First-principles data

With rev-vdW-DF2, we obtain for C on N's site in free-standing monolayer ZrNCl (β) (remark: not checked against measurements) a formation energy when neutral (from graphite and N2 gas) of 4.22 eV.
With HSE06 ΔSCF on r2SCAN+rVV10 geometries, we obtain for a C atom (in C2H4O2; bonded to 3 H and C) of reacted acetic acid (inserted into a surface Ge-Si bond) on Si0.5Ge0.5(100), with OH on each dimer's Si and H on its Ge, on alternate sides of the row (coverage 0.82 per nm²) (remark: one random arrangement of the alloy; other products may be lower) a C 1s core-level binding energy (CLBE, from the surface's pre-adsorption vacuum level, aligned to one measured peak) of 289.41 eV.
Calculations on an isolated pair of neutral Nb and Pt atoms (lowest electronic state found, relative to the separate atoms) with scalar-relativistic PBE0 (remark: not checked against measurements) yield an interatomic potential at 0.35 Å of 10704.7 eV, an interatomic potential at 0.4 Å of 7354.8 eV, an interatomic potential at 0.45 Å of 5134.3 eV, an interatomic potential at 0.5 Å of 3635.4 eV, an interatomic potential at 0.6 Å of 1962.7 eV and an interatomic potential at 0.7 Å of 1135.2 eV.
Calculations on a C atom (bonded to N and 2 C; 3.3 Å above the adsorbate-free surface's top heavy atom) of intact adsorbed benzotriazole on TiN(100) (clean surface) (adsorption density 0.86 nm⁻²) with r2SCAN ΔSCF on r2SCAN+rVV10 geometries (remark: its lab check passed, but had no case like this) yield a C 1s core-level binding energy relative to E$_F$ (calibrated against one experimental peak) of 286.06 eV.
Calculations on a normal C-C bond near the interface between SiO$_2$ and the polar faces of 4H-SiC (model 4) (1.1 Å into the 4H-SiC from interface 1, the Si face, (0001), of 4H-SiC against SiO2, total charge 0, reaction: C-C + H2 → C-H + H-C) with DFT-r2SCAN (remark: one path at one site in one model; not checked against measurements) yield an E$_a$,fwd of 3.54 eV, a reverse reaction barrier of 3.37 eV and a total-energy change from initial to final state of 0.17 eV.
With DFT-PBEsol, we obtain for polar Pca2₁ Hf$_{0.5}$Zr$_{0.5}$O$_2$ containing Sb on 12.5% of cation sites together with compensating O-site vacancies on 3.12% of O sites (no applied stress, random alloy modelled by one Hf$_{14}$Zr$_{14}$Sb$_4$O$_{62}$ SQS, single-domain, axis convention: 1 the longest axis, 3 parallel to P on the fluorite-referenced branch) (remark: not checked against measurements; uncertain, as one strain is very soft) a piezoelectric coefficient d$_{31}$ of -5.5 pm/V, a piezoelectric coefficient d$_{32}$ of -3.0 pm/V, a piezoelectric coefficient d$_{15}$ of -12.8 pm/V and a piezoelectric coefficient d$_{24}$ of 9.2 pm/V.
Calculations on YNiGe$_3$ (space group Cmmm) (r2SCAN-relaxed structure, a < c < b) with r2SCAN+SOC + Boltzmann transport with a constant relaxation time (remark: the same calculation in r2SCAN missed its lab check on Hall coefficients for a constant mean free path; a component's sign depends on the scattering that is assumed; so anisotropic that a polycrystal's value can lie far from the mean) yield an ordinary Hall coefficient for B ∥ a and ω$_{cτ}$ ≪ 1 at 295 K (R$_H$ < 0 for electrons) of 1.76 ×10⁻¹⁰ m³/C, a weak-field ordinary Hall coefficient at 295 K with the magnetic field along the b axis of 2.50 ×10⁻¹⁰ m³/C, a low-field ordinary Hall coefficient R$_H$ at 295 K for B ∥ c of 0.636 ×10⁻¹⁰ m³/C and a low-field ordinary Hall constant at 295 K, averaged over field directions (positive if hole-like) of 1.63 ×10⁻¹⁰ m³/C.
With RPBE//rev-vdW-DF2, we obtain for CH adlayer on the Si-terminated Mo$_5$Si$_3$ (110) facet (in-plane cell area 1.01 nm²) (remark: not checked against measurements; the surface itself rearranges) an average formation energy per adsorbate with respect to CH$_4$ and H$_2$ gases, 13.9 adsorbates/nm² of 2.21 eV and an average formation energy per adsorbate with respect to CH$_4$ and H$_2$ gases, 14.9 adsorbates/nm² of 2.28 eV.
With RPBE + transition-state theory with r2SCAN vibrations, we obtain for interstitial Hf in HfSi (space group Pnma) (remark: the same calculation in r2SCAN missed its lab check on diffusion in compounds; its lowest form is Hf on Si's site plus Si interstitial; a lower path may exist) a log10 D$_d$ ∥ a (defect diffusivity in cm²/s, T = 300 °C) of -19.2.
Calculations on Mg in place of Si at the (011) twin boundary in C54-phase TiSi$_2$ (3.53 at./nm² of solute, a < b < c) with LAK + Landauer transport (remark: the same calculation in r2SCAN missed its lab check on pure metals' clean boundaries; the solute hardly binds there; the solute's site lies off the boundary plane; may not be converged) yield a RA_doped − RA_clean of 0.787 fΩ m², an AR of 1.60 fΩ m², an average electron reflection coefficient of 49.6 % and a G/A (Landauer) of 0.3099 ×10¹⁵ S/m².
With HSE06 on r2SCAN geometries, we obtain for an In atom (bonded to 6 O; 3.94 Å from the defect) at an O vacancy holding one H (charge -1; as H on metal; the missing O was bonded to 2 In and 2 Zn; nearest metals Ga at 1.6 Å, In at 1.6 Å, Zn at 2.1 Å, Ga at 3.2 Å and Zn at 3.4 Å) in amorphous phase of In-Ga-Zn-O with 3:1:1 cation stoichiometry (remark: such values missed their lab check, which had only other elements; a learned potential made the glass; it may ionize in a larger cell; metals trap two of the electrons, and in HSE06 such forms are almost never as stable as charge +1) an indium-115 quadrupolar coupling C_Q of -132 MHz.
Calculations on a Si dangling bond back-bonded to two Si atoms and one O atom near the interface of the HfO$_2$/nitrided SiO$_2$/Si(001) stack (0.4 Å into the Si from interface 1, the upper (001) face of Si against SiO2, Fermi level at the VBM of Si, against H2 molecules) with DFT-HSE06 (remark: one site in one model; not checked against measurements) yield an E$_{form}$(q = +1) with respect to the H-passivated site of 1.07 eV, an E$_{form}$(q = 0) with respect to the H-passivated site of 1.36 eV and an E$_{form}$(q = -1) with respect to the H-passivated site of 2.48 eV.
With LC-ωPBE-D3(BJ)/SMD//B3LYP-D4 with no outer waters and a literature proton hydration energy, we obtain for the aqueous equilibrium [Al(C2HO4)(H2O)4]²⁺ ⇌ [Al(C2O4)(H2O)4]⁺ + H⁺ (ligand, in any protonation state: oxalate) (remark: the same calculation in ωB97M-V/SMD missed its lab check; the method's mean absolute error on like measurements is 4.1 log units) a dissociation constant (pKa, 25 °C) of -6.7.
Calculations on a Zn atom (neighbours O at 1.92, 1.95 and 1.97 Å; H at 1.71 Å; nearest metal In at 2.90 Å; 1.71 Å from the defect) at interstitial H (charge -1; as H on metal; nearest metals Zn at 1.7 Å, In at 1.9 Å, Ga at 2.9 Å, In at 3.1 Å and Ga at 3.5 Å) in InGaZnO$_4$ (amorphous, quench rate = 270 K/ps) with HSE06 ΔSCF on r2SCAN geometries (remark: not checked against measurements; a learned potential made the glass; usually not the lowest form at this charge; includes a lasting rearrangement of the glass; without the cell's charged background, about 0.2 eV higher per unit of positive charge) yield a core-electron binding energy shift ΔCEBE of Zn 2p from the Zn mean in the defect-free film of -0.39 eV.
With DFT (LDA), we obtain for the perovskite phase of LaScO$_3$ ((111) film biaxially strained by 0%, P21/c structure, pseudo-cubic cell with a ≤ b ≤ c, single domain, clamped at constant strain, 0 K) (remark: not checked against measurements; functionals give different space groups) a directionally averaged static relative permittivity ε$_r$ of 30.3, a zero-frequency dielectric constant for E ⊥ film plane of 29.4, a static dielectric tensor component ε$_{aa}$ of 30.7, a static permittivity ε$_b$ of 30.2 and a c-axis static κ of 30.2.
With LAK on r2SCAN geometries, we obtain for an O atom (bonded to 4 In; 2.94 Å from the defect) at an O vacancy (charge 0; the missing O was bonded to 2 In and 2 Ga; nearest metals Ga at 1.8 Å, In at 1.9 Å, Ga at 2.2 Å, In at 2.7 Å and Ga at 3.3 Å) in amorphous In-Ga oxide (In:Ga = 3:1) (remark: such values missed their lab check; a learned potential made the glass; it may ionize in a larger cell) a ¹⁷O C_Q of 1.48 MHz.
With r2SCAN-D4//ωB97X-D3(BJ), we obtain for the gas-phase ligand exchange MoO2(acac)2 + AlH3 → MoH(O)2(acac) + AlH2(acac) (acac: acetylacetonate) (remark: not checked against measurements) a H(TS) − H(separated reactants) at 298 K on the singlet (S = 0) surface of -77.1 kJ/mol.
Calculations on an N atom (in C10H24MoN3; bonded to C and Mo, and to 2 Mo of the surface; one of 2 alike) of reacted Mo(NtBu)2(NMe2)2 (split into C10H24MoN3 (on Mo) and C2H6N (on Mo)) on bare Mo(110) surface (adsorption density 0.65 nm⁻²) with PBEsol ΔSCF on r2SCAN+rVV10 geometries (remark: its lab check passed, but had no case like this; other products may be lower) yield a N 1s core-level binding energy relative to E$_F$ (calibrated against one experimental peak) of 397.84 eV.
With r2SCAN+rVV10, we obtain for atomic Cl on GaN(0001) with a 3:1 mix of OH and H$_2$O on the top-layer Ga atoms (0.95/nm² coverage) (remark: the slab has an unscreened polarization field; the surface is metastable, as it has a lower form) an adsorption-induced deformation energy of the surface of 0.36 eV, a ΔE$_{int}$ of the deformed adsorbate and slab of -1.25 eV, a nonlocal vdW term of the adsorption energy of -0.13 eV, a change in zero-point vibrational energy on adsorption of 0.02 eV and a highest harmonic ν̃ of the adsorbate of 180 cm^-1.
Calculations on (0001)-oriented wurtzite-type AlN between Ti(0001) electrodes at zero bias (8 cation planes thick, hcp Ti strained to fit the film, single domain) with TASK on r2SCAN+rVV10 geometries (remark: the same calculation in r2SCAN+rVV10 missed its lab check; the electrode is strained by up to 5.9%; an interface reacted; includes any change in the interface's bonding) yield a change in electron Schottky barrier height on polarization reversal (P away from minus toward the electrode) of -1.31 eV.
With r2SCAN+rVV10, we obtain for a stack of MoSe2, WSe2 and WSe2 (bottom to top) in AbA BcB CaC stacking (stacking listed bottom to top, anions in uppercase, layers strained to a common in-plane lattice constant) (remark: not checked against measurements) a lattice parameter of 3.303 angstrom, a biaxial lattice strain on MoSe$_2$ of 0.02 %, a biaxial lattice strain on WSe$_2$ of -0.01 %, an interlayer binding energy per interface of 21.56 meV Å⁻², a ΔV (top vacuum − bottom vacuum) of -60.2 mV and an out-of-plane 2D polarisation (positive upwards) of -0.533 pC/m.
Calculations on the gas-phase dissociative electron attachment e⁻ + CH2tBu → tBu + CH2⁻ (parent molecule: neopentyl radical) with r2SCAN-D4//ωB97X-D3(BJ) (remark: not checked against measurements) yield a 0 K thermochemical limit for the reaction of 3.18 eV.
With DFT-HSE06, we obtain for Si-site Ag in 4H-SiC (space group P6$_3$mc) (at a hexagonal (h) Si lattice site, total spin moment 3 μB in the 0 charge state and 2 μB in the -1 charge state) (remark: the spin is unsure; such barriers missed their lab check, and real ones can be far lower) an activation barrier for capture of an electron at charge 0, Marcus model of 1.85 eV, a ΔE$_b$ for hole capture, q = -1 (classical, from potential energy curves along the configuration coordinate) of 1.58 eV and a Marcus barrier for hole capture in charge state -1 of 1.38 eV.
Calculations on the gas-phase dissociative electron attachment e⁻ + SiH3(SiMe3) → SiH2(SiMe3)⁻ + H with PBE0-D3(BJ)//ωB97X-D3(BJ) (remark: not checked against measurements) yield a 0 K thermochemical limit for the reaction of 2.10 eV.
With r2SCAN on HSE06 geometries, we obtain for the complex formed by O-site F and an interstitial H atom in HfZrO$_4$ (space group Pc) (polar orthorhombic phase, Hf and Zr in alternate (001) planes, charge +1, spin 1/2, on the O site with 1 Hf and 2 Zr at a mean 2.11 Å, about C1 symmetry, nucleus: Zr with 6 O at 2.10 to 2.40 Å and 1 F at 2.20 Å, with the most spin) (remark: hardly checked against measurements for such a metal; this charge is never the stable one; much of the isotropic part may be the PAW potential's error; the isotropic part is numerically unsure by about 3 MHz; the orbital term is left out, and may be large; the isotropic part lacks core polarization; in a test radical the isotropic part was over 25% off the all-electron value) a ⁹¹Zr isotropic hyperfine coupling constant of 68.2 MHz.
Calculations on a free-standing (001) film of 4 cation layers cut from β (C2/m) Ga2O3 (indexed on a 12.2 × 3.0 × 5.8 Å cell, bare) with r2SCAN+rVV10 (remark: not checked against measurements; it may have no barrier to the lower form; only metastable) yield a bond length averaged over cation layer 1 counting inward from the surface with the higher vacuum level E$_{vac}$ of 1.923 angstrom, a bond length averaged over cation layer 2 counting inward from the surface with the higher vacuum level E$_{vac}$ of 1.921 angstrom, a bond length averaged over cation layer 3 counting inward from the surface with the higher vacuum level E$_{vac}$ of 1.924 angstrom and a bond length averaged over cation layer 4 counting inward from the surface with the higher vacuum level E$_{vac}$ of 1.908 angstrom.
Calculations on gaseous TeHBr (name: bromohydridotellurium) with PBE0-D3(BJ)//ωB97X-D3(BJ) (remark: not checked against measurements) yield an IE_v of 8.71 eV, an adiabatic ionization energy of 8.68 eV, an EA (vertical) of 0.89 eV, an adiabatic EA of 1.87 eV and a negative-ion vertical detachment energy of 2.72 eV.
With r2SCAN+rVV10, we obtain for polar orthorhombic (Pca21) HfO2 ((011) film at -3% biaxial strain, uniform polarization reversal through the tetragonal structure) a mean displacement of the anion sublattice relative to the cation sublattice of 0.604 angstrom and a Z* of an anion averaged over its travel of -1.99 e.
With DFT-r2SCAN, we obtain for a Zn atom (bonded to 5 O; 2.45 Å from the defect) at interstitial H (charge +1; as a hydroxyl; nearest metals Ga at 2.3 Å, Zn at 2.5 Å, Ga at 2.5 Å, Ga at 2.5 Å and Zn at 2.8 Å) in amorphous In-Ga-Zn oxide (In:Ga:Zn = 1:4:1) (remark: not checked against measurements; a learned potential made the glass; without the cell's charged background, about 0.2 eV higher per unit of positive charge; with the core hole its sign may differ) a Zn 1s BE shift (initial state only) vs. mean Zn BE of the defect-free film of 0.16 eV and a change in the atom's initial-state Zn 1s binding energy on introducing the defect of 0.29 eV.
Calculations on the gas-phase ligand exchange HfF4 + Al(CH3)2Cl → HfClF3 + Al(CH3)2F with PW6B95-D3(BJ)//ωB97X-D3(BJ) (remark: not checked against measurements) yield an enthalpy change of the reaction at 298 K of -2.8 kJ/mol.
Calculations on substitutional defect W_Mo in an unsupported 2H-MoS$_2$ sheet one monolayer thick with r2SCAN+rVV10 (remark: a lower bound, as the guest's own compounds aren't counted; not checked against measurements) yield a defect formation energy in the neutral charge state, Mo-rich limit, bulk bcc W as the W reservoir of 0.21 eV and a defect formation energy in the neutral charge state, S-rich limit, bulk bcc W as the W reservoir of -2.57 eV.
Calculations on a random distribution of interstitial boron in Cu (space group Fm$\bar{3}$m) (2.9 for every 100 atomic sites of the perfect crystal) with DFT-PBEsol yield a typical d$_{NN}$(B–B) of 4.30 angstrom, a typical distance d(B–Cu) to the closest Cu atom of 1.94 angstrom and a typical d$_{NN}$(Cu–Cu) of 2.48 angstrom.